crystal  case  method  remark  bond dissociation energy at 0 K [eV]
gas-phase dissociation Ir(acac)(cod) → Ir(cod) + acac  acac: acetylacetonato, cod: 1,5-cyclooctadiene  PBE0-D3(BJ)//ωB97X-D3(BJ)  not checked against measurements  5.05
the gas-phase dissociation GaH3(NHMe2) → GaH3 + HNMe2  -  CCSD(T)//ωB97X-D3(BJ)  not checked against measurements  1.11